DFT results

formula & space group & theory & incompressibility [GPa] \\
\hline
α-GaGeTe & - & r2SCAN+rVV10 & 33 \\
Ag7CuI8 & F-43m & r2SCAN+rVV10 & 34 \\
CuPd3O4 & Cmmm & r2SCAN+U & 176 \\
Cu$_5$Co$_4$AlO$_{10}$ & R-3m & r2SCAN+U & 198 \\
LiMnF3 & R3c & r2SCAN+U & 62 \\
γ-LiAlO$_2$ & - & r²SCAN & 101 \\
cubic BaMoO$_3$ & - & r²SCAN & 184 \\
BeSiP$_2$ & Pca2$_1$ & r²SCAN & 99 \\